| formula | system | functional | result |
|---|---|---|---|
| ZnCl₂ + SiCl₃ → ZnCl + SiCl₄ (abstraction, gas phase) | - | ωB97X-D3(BJ) | length of the reacting Zn–Cl bond in the first reactant 2.08 Å; BO_Mayer(Zn–Cl) of the reacting bond in reactant 1 1.10; Hirshfeld charge q_Zn in reactant 1 0.56 e |
| gaseous ZnCl2(PH3) | - | PBE0-D3(BJ) | R(Zn-Cl), central atom-ligand 2.124 Å; R(Zn-P), central atom-ligand 2.514 Å; q(Zn) of the central atom, IAO 1.34 e; q(Zn) of the central atom from Bader analysis 1.06 e |
| gaseous ZnCl(iPr-amd) | iPr-amd: N,N'-diisopropylacetamidinato | PBE0-D3(BJ) | R(Zn-Cl), central atom-ligand 2.109 Å; shortest Zn-N bond length (center to ligand) 1.991 Å; longest Zn–N coordination distance at the Zn center 1.997 Å; q(Zn) of the central atom, IAO 1.36 e; q(Zn) of the central atom from Bader analysis 1.15 e |
| ZnCl₂ + SiH₃ → ZnCl + SiH₃Cl TS (abstraction, gas phase) | doublet path | ωB97X-D3(BJ) | breaking zinc–chlorine bond distance 2.39 Å; MBO(Zn–Cl) for the breaking bond 0.49; Si···Cl separation in the nascent bond 2.32 Å; Mayer bond order between the bond-forming Si and Cl atoms 0.67 |
| gaseous ZnCl⁺ | singlet, cation of: zinc monochloride | ωB97X-D3(BJ) | Zn-Cl internuclear distance 2.049 Å |
| gaseous ZnCl(hfac) | hfac: hexafluoroacetylacetonato | PBE0-D3(BJ) | R(Zn-Cl), central atom-ligand 2.086 Å; R(Zn-O), central atom-ligand 1.933 Å; q(Zn) of the central atom, IAO 1.45 e; q(Zn) of the central atom from Bader analysis 1.27 e |
| the gas-phase silylation ZnCl2 + SiH2Cl2 → Zn(SiHCl2)Cl + HCl | - | ωB97X-D3(BJ) | length of the reacting Zn–Cl bond in the first reactant 2.08 Å; BO_Mayer(Zn–Cl) of the reacting bond in reactant 1 1.10; Hirshfeld charge q_Zn in reactant 1 0.56 e; separation between the H and Si atoms of the second reactant's reacting bond 1.47 Å; second-reactant Mayer bond order for the H–Si bond that undergoes reaction 0.94 |
| gaseous ZnClI | - | PBE0-D3(BJ) | R(Zn-Cl), central atom-ligand 2.077 Å; R(Zn-I), central atom-ligand 2.384 Å; q(Zn) of the central atom, IAO 1.25 e; q(Zn) of the central atom from Bader analysis 0.94 e |
| reaction intermediate of Al(CH₃)₂Cl + Zn(C₂H₅)₂ → Al(C₂H₅)(CH₃)₂ + Zn(C₂H₅)Cl (ligand exchange, gas phase) | singlet, with both the old and the new bonds | ωB97X-D3(BJ) | d(Zn–Cl) for the bond formed by the reaction 2.36 Å; Mayer bond order of the Zn–Cl bond formed in the reaction 0.55 |
| gaseous ZnCl2(OMe2)⁺ | doublet, cation of: dichloro(dimethyl ether)zinc | ωB97X-D3(BJ) | Zn–Cl distance (center to ligand) 2.196 Å; Zn-O internuclear distance 1.891 Å; ∠Cl–Zn–Cl 77 °; smallest Cl–Zn–O bond angle 141 °; maximum bond angle θ(Cl-Zn-O) 142 ° |
| gaseous ZnCl2(thf) | name: dichloro(tetrahydrofuran)zinc | ωB97X-D3(BJ) | Zn–Cl distance (center to ligand) 2.137 Å; Zn-O internuclear distance 2.075 Å; ∠Cl–Zn–Cl 149 °; angle Cl-Zn-O 105 ° |
| gaseous ZnCl2(AsH3)⁻ | doublet, anion of: (arsine)dichlorozinc | ωB97X-D3(BJ) | Zn–Cl distance (center to ligand) 2.307 Å; Zn-As internuclear distance 2.961 Å; smallest As–Zn–Cl bond angle 80 °; maximum bond angle θ(As-Zn-Cl) 81 °; ∠Cl–Zn–Cl 114 ° |
| complex of Nb(C₂H₅)Cl₄ with Zn(C₂H₅)Cl formed when NbCl₅ and Zn(C₂H₅)₂ exchange ligands in the gas phase | singlet | ωB97X-D3(BJ) | d(Zn–Cl) for the bond formed by the reaction 2.35 Å; Mayer bond order of the Zn–Cl bond formed in the reaction 0.46 |
| the gas-phase ligand exchange Zn(CH3)2 + SiH2Cl2 → Zn(CH3)Cl + SiH2ClCH3 | - | ωB97X-D3(BJ) | Zn-Cl distance (new bond, first product) 2.11 Å; MBO of the newly formed Zn–Cl bond in product 1 1.02; q_Hirshfeld(Zn) in product 1 0.51 e; r(Si–C) for the bond formed in the second product 1.86 Å; Mayer bond order of the new Si-C bond in the second product 1.13; Hirshfeld charge of the silicon atom in the second product 0.35 e |
| transition state for the gas-phase ligand-exchange reaction IrCl(CO)₃ + Zn(C₂H₅)₂ → Ir(C₂H₅)(CO)₃ + Zn(C₂H₅)Cl | singlet path | ωB97X-D3(BJ) | Zn···Cl separation in the nascent bond 2.77 Å; Mayer bond order between the bond-forming Zn and Cl atoms 0.21 |
| gaseous ZnCl(OH) | - | PBE0-D3(BJ) | R(Zn-Cl), central atom-ligand 2.065 Å; R(Zn-O), central atom-ligand 1.756 Å; q(Zn) of the central atom, IAO 1.38 e; q(Zn) of the central atom from Bader analysis 1.17 e |
| gaseous ZnCl2(NH3) | - | PBE0-D3(BJ) | R(Zn-Cl), central atom-ligand 2.128 Å; R(Zn-N), central atom-ligand 2.110 Å; q(Zn) of the central atom, IAO 1.37 e; q(Zn) of the central atom from Bader analysis 1.14 e |